Q: What does ωB97M-V/SMD//B3LYP-D4 give for the aqueous cleavage of the Si-O bond of Si(OH)3-OGe(OH)3 (a cluster model of SiGe's oxide) by HO2⁻ (keeping its O-O bond) (plus 3 explicit H2O, etchant conc. 1 M, proceeding associatively) (remark: this method missed its lab check)?
A: The ΔG of the reactant complex vs. separated reactants (25 °C) is -18.4 kJ mol⁻¹, the G(TS1) − G(separated reactants) for Si–O formation at 25 °C is 14.2 kJ mol⁻¹, the ΔG(INT) vs. separated reactants (adduct, 25 °C) is -0.2 kJ mol⁻¹, the ΔG‡(TS2) with respect to the separated reactants for Si–O bond scission at 25 °C is 36.4 kJ mol⁻¹ and the ΔG of the product complex vs. separated reactants (25 °C) is -5.2 kJ mol⁻¹.

Q: What does r2SCAN+rVV10 give for a surface Rh atom (bonded to 9 Rh, and to Cl and W of the adsorbate; 0.2 Å above the adsorbate-free surface's top heavy atom; one of 2 alike) beside intact adsorbed WCl5 on adsorbate-free Rh (111) facet (adsorbed at a surface density of 1.01 × 10¹⁴ per cm²) (remark: includes a rearrangement of the slab; may be in another magnetic state; at best metastable, as a reacted form is lower)?
A: The d$_{min}$(Rh–Rh) is 2.67 Å, the upper end of the Rh–Rh bond-length range is 2.80 Å, the surface–adsorbate Rh–Cl bond length is 2.37 Å and the surface–adsorbate Rh–W bond length is 2.78 Å.

Task: estimate the rev-vdW-DF2//r2SCAN+rVV10 result for the reaction Fe(CO)5 → Fe(CO)4* + CO (neutral ligand's displacement) on (0001) surface of β-Si$_3$N$_4$ covered by 6.0 NH$_2$ and 6.0 NH per nm² (1.50 nm² simulation cell) (remark: not checked against measurements).
Answer: binding energy before reaction (negative if bound) -0.35 eV, reaction energy ΔE, separated reactants → separated products 0.62 eV, ΔE$_{rxn}$ from the separated reactants to the separated products, at the most favourable site found 0.48 eV, reaction energy excluding product desorption (separated reactants to adsorbed products) 0.60 eV and E$_{des}$ (product) 0.01 eV

Q: What does LAK on r2SCAN geometries give for an O atom (bonded to 3 In and 1 Zn; 2.58 Å from the defect) at an O vacancy holding one H (charge -1; as H on metal; the missing O was bonded to 2 In and 1 Ga; nearest metals Ga at 1.6 Å, In at 1.7 Å, In at 2.4 Å, Zn at 3.3 Å and Zn at 3.7 Å) in a-In–Ga–Zn–O with cation ratio In:Ga:Zn = 5:1:6 (remark: such values missed their lab check; a learned potential made the glass; it may ionize in a larger cell; metals trap two of the electrons, and in HSE06 such forms are almost never as stable as charge +1)?
A: The electric quadrupole coupling constant C_Q of the O-17 nucleus is 3.43 MHz.

Task: estimate the DD-r2SCAN result for a Lu–S defect pair (LuHf–SO) in monoclinic HfO$_2$ (minimum-energy configuration at every charge state) (remark: not checked against measurements).
Answer: lowest eigenvalue of the elastic dipole tensor in charge state +1, with the Fermi level at the VBM (positive for lattice expansion) 13.3 eV, intermediate principal value of the elastic dipole tensor (positive = expansive) for charge state +1, Fermi level at the VBM 18.8 eV and largest principal value of the elastic dipole tensor in charge state +1 with the Fermi level at the VBM (positive for lattice expansion) 26.2 eV

Task: estimate the RPBE//rev-vdW-DF2 result for the reaction HCOOH* → HCOO* + H* on Ru(10-15) precovered with 1.2 dmbd per nm² (1.69 nm² cell, dmbd: 2,3-dimethylbutadiene).
Answer: E$_a$ of the reverse step, with the products adsorbed apart as the reference 1.68 eV

Task: estimate the HSE06 result for a near-interfacial V_Si center in an Al$_2$O$_3$-on-Si(001) stack (0.4 Å into the Si from interface 2, the lower (001) face of Si against Al2O3, at a site bonded to 2 O + 2 Si) (remark: one site in one model; one charge is only metastable; includes a wider rearrangement of the stack; the carrier is trapped on other atoms nearby; its rebonding leaves an atom further out short of a bond; not converged with the cell's size; this method missed its lab check; includes rebonding).
Answer: mass-weighted atomic displacement on charge capture or emission, ΔQ (+2/+1) 3.4 amu^½ Å

Task: estimate the rev-vdW-DF2 result for the band of the antisymmetric C-H stretch of CH3 bonded to C (4 modes per cell) at the reacting site after the step ZnEt2 → ZnEt* + Et* on bare (111)-oriented Ir (slab model with a cell area of 1.0 nm²) (remark: not checked against measurements; the product may have lower forms).
Answer: out-of-plane IR intensity per cell 20 km/mol

Task: estimate the r2SCAN on HSE06 geometries result for a Mn–Sc defect pair (MnGa–ScGa) in wurtzite GaN (P6$_3$mc, No. 186) (charge +2, spin 1, about Cs symmetry, nucleus: Ga with 4 N at 1.92 to 2.06 Å, 3.27 Å from the atom with the most spin, mean of 2 alike).
Answer: ⁶⁹Ga quadrupolar coupling constant C$_Q$ 30.4 MHz and spin-up minus spin-down electron count in the atom's Voronoi cell 0.008 electrons

Task: estimate the DD-PBE0 on HSE06 geometries result for a C–Cu defect pair (C$_{\mathrm{O}}$–Cu$_{\mathrm{i}}$) in α-Al$_2$O$_3$ (R$\bar{3}$c, No. 167) (charge +1, spin 1, about C1 symmetry, nucleus: O with 4 Al at 1.85 to 2.15 Å and 1 Cu at 1.98 Å, 2.88 Å from the atom with the most spin).
Answer: isotropic part of the ¹⁷O hyperfine tensor -19.6 MHz, A$_{dip}$(¹⁷O) (A∥ = A$_{iso}$ + 2A_dip) -6.38 MHz, ¹⁷O nuclear quadrupole coupling e²Qq/h 1.37 MHz and spin-up minus spin-down electron count in the atom's Voronoi cell 0.064 electrons

Task: estimate the PBEsol on HSE06 geometries result for substitutional Mn on the La site (MnLa) in hexagonal La$_2$O$_3$ (charge +1, spin 3/2, about Cs symmetry, nucleus: Mn with 4 O at 1.76 to 1.83 Å, part of the defect and with the most spin) (remark: this charge is never the stable one).
Answer: spin-up minus spin-down electron count in the atom's Voronoi cell 2.533 electrons

Q: What does LAK on r2SCAN geometries give for a Ga atom (bonded to 4 O; 3.98 Å from the defect) at interstitial H (charge +1; as a hydroxyl; nearest metals Zn at 2.5 Å, Ga at 2.5 Å, Ga at 2.6 Å, Zn at 2.6 Å and Ga at 2.7 Å) in amorphous In-Ga-Zn oxide (In:Ga:Zn = 1:4:1) (remark: such values missed their lab check; a learned potential made the glass)?
A: The C_Q (e²qQ/h) of ⁷¹Ga is 12.3 MHz.

Q: What does PBEsol give for cubic AlP (F$\bar{4}$3m, No. 216) (sheared along [1$\bar{1}$0] on (111), cell otherwise free to relax)?
A: The true stress in shear at 1.4% strain is 0.51 GPa, the true stress in shear at 3.5% strain is 1.28 GPa, the true stress in shear at 7% strain is 2.49 GPa, the true stress in shear at 10.5% strain is 3.59 GPa, the true stress in shear at 14% strain is 4.55 GPa and the true stress in shear at 17.5% strain is 5.34 GPa.

Task: estimate the r2SCAN+rVV10 result for a loss peak (mostly the bend of OH bonded to Hf and Si) in the infrared difference spectrum (after less before, reacting groups only, field normal to the surface, 20 cm-1 line width) of the step O-HfCl3* + MeOH → O-HfCl2(OMe)* + HCl (earlier: HfCl4 binds at O-H and loses Cl as HCl) on hydroxylated α-cristobalite SiO$_2$(101) (single silanols, 4.9 OH/nm²) (slab model with a cell area of 1.6 nm²) (remark: not checked against measurements; the product may have lower forms).
Answer: per-cell reduction in infrared intensity I$_{IR}$, from peak height as a single-line equivalent 89 km/mol

Task: estimate the HSE06 on r2SCAN geometries result for an O atom (bonded to 2 In and 2 Zn; to 3 In and 1 Zn without the defect; 2.17 Å from the defect) at an O vacancy with one H 3.4 Å away (charge -1; as H on metal; the missing O was bonded to 3 In and 1 Zn; the metals nearest to the vacant site are In at 1.7 Å, Zn at 2.0 Å, Zn at 2.2 Å, Zn at 2.7 Å and Zn at 3.0 Å) in amorphous In-Zn oxide (In:Zn = 1:3) (remark: such values missed their lab check; a learned potential made the glass; it may ionize in a larger cell; metals trap two of the electrons, and in HSE06 such forms are almost never as stable as charge +1).
Answer: electric quadrupole coupling constant C_Q of the O-17 nucleus 3.94 MHz

Q: What does HSE06 give for near-interfacial O_i defect in an a-ZrO$_2$/a-Al$_2$O$_3$ stack (inside the amorphous Al$_2$O$_3$ film, 0.9 Å off interface 1, +2 state bonded to 2 aluminum and 1 zirconium, -2 state bonded to 3 aluminum) (remark: one site in one model; the defect moves or rebonds away from this site; not converged with the cell's size; its depth differs with its charge; this method missed its lab check; includes rebonding)?
A: The mass-weighted atomic displacement on charge capture or emission, ΔQ (0/-2) is 22.5 amu^½ Å.

Q: What does r2SCAN+rVV10 give for CF2 adsorbed on AlN(10-10), with one OH on each top Al and one H on each top N (coverage 1.08 per nm², intact) (remark: the surface is metastable, as it has a lower form; at best metastable, as a reacted form is lower in r2SCAN+rVV10)?
A: The slab deformation energy is 0.53 eV, the adsorbate deformation energy is 0.25 eV, the adsorbate-surface interaction energy E$_{int}$ at the adsorbed geometry is -1.26 eV, the adsorption energy contribution from nonlocal vdW correlation is -0.17 eV, the ΔZPVE upon adsorption is 0.07 eV and the maximum harmonic frequency of the adsorbate is 1120 cm⁻¹.

Task: estimate the harmonic transition-state theory on rev-vdW-DF2 result for SiHCl$_2$(ads) → SiHCl(ads) + Cl(ads) on C54-TiSi$_2$(131) (Si/Ti termination, a < b < c) (remark: this method missed its lab check on barriers; no saddle, as the path falls straight to the products).
Answer: log10(k$_1$/s⁻¹), forward step, T = 200 °C 12.9, log10(k$_1$/s⁻¹), forward step, T = 300 °C 12.7, log10(k$_1$/s⁻¹), forward step, T = 400 °C 12.6 and log10 of the reverse rate constant in s⁻¹ at 300 °C, per site at unit coverages 4.6

Task: estimate the r2SCAN with half a core hole result for an O atom (neighbours Zn at 1.89 Å (which has 4 O), Ga at 1.90 Å (5 O), Zn at 1.94 Å (4 O); 3.5 Å from the defect) at an O vacancy (charge 0; the missing O was bonded to 1 Ga and 3 Zn; nearest metals Zn at 1.6 Å, Ga at 1.6 Å, Zn at 2.4 Å, Zn at 2.4 Å and Ga at 3.2 Å) in a-GaZnO (Ga:Zn = 1:5) (remark: such values missed their lab check; a learned potential made the glass).
Answer: defect-induced shift of the same atom's O K-edge onset -0.38 eV and shift in the center of gravity of the O K-edge absorption relative to the same atom without the defect 0.23 eV

Q: What does ωB97M-V//ωB97X-D3(BJ) give for the reaction WOF$_4$ + HN(CH$_3$)$_2$ → WO(N(CH$_3$)$_2$)F$_3$ + HF in the gas phase?
A: The Eckart tunneling coefficient of the highest-lying transition state at 100 °C is 1, the Eckart tunneling coefficient of the highest-lying transition state at 200 °C is 1, the Eckart tunneling coefficient of the highest-lying transition state at 300 °C is 1 and the Eckart tunneling coefficient of the highest-lying transition state at 400 °C is 1.

Task: estimate the HSE06 result for C on N's site next to Si on B's site in h-BN (P63/mmc) (at the measured lattice, charge +1, spin 1/2, about Cs symmetry).
Answer: net spin magnetization summed over all B sites 0.07 electrons, net spin magnetization summed over all C sites 0.66 electrons, net spin magnetization summed over all N sites 0.24 electrons and net spin magnetization summed over all Si sites 0.03 electrons

Q: What does r2SCAN give for an In atom (bonded to 6 O; 3.52 Å from the defect) at interstitial H (charge +1; as a hydroxyl; nearest metals Zn at 2.4 Å, In at 2.6 Å, Zn at 2.8 Å, Ga at 3.2 Å and Ga at 3.4 Å) in a-In–Ga–Zn–O with cation ratio In:Ga:Zn = 3:2:1 (remark: such values missed their lab check, which had only other elements; a learned potential made the glass)?
A: The C_Q(¹¹⁵In) is 176 MHz and the quadrupole asymmetry parameter η is 0.65.

Q: What does LDA give for CaTiO$_3$ perovskite (2 Er_Ti + 1 O vacancy per 8 f.u.) (most stable configuration found, fully relaxed, P1 symmetry, pseudocubic a ≤ b ≤ c) (remark: not checked against measurements; the cell is polar, so this may be a frozen ferroelectric's response; includes local shifts around the defects)?
A: The ionic contribution to the polarization based on formal charges is 19.2 μC/cm2.

Q: What does LAK on r2SCAN geometries give for a Zn atom (bonded to 4 O; 2.52 Å from the defect) at interstitial H (charge -1; as a hydroxyl; nearest metals Ga at 2.3 Å, Zn at 2.5 Å, Ga at 2.7 Å, Zn at 2.8 Å and Ga at 2.9 Å) in a-GaZnO (Ga:Zn = 2:1) (remark: such values missed their lab check; a learned potential made the glass; metals trap two of the electrons; the sign means little, as η is near 1)?
A: The ⁶⁷Zn quadrupole coupling C_Q (eQV_zz/h) is -22.6 MHz.